First-principles data

[r2SCAN] Au5Ga2Sn2 (C2/m): product of resistivity and electron mean free path along the least favourable axis = 18.0 ×10⁻¹⁶ Ω m²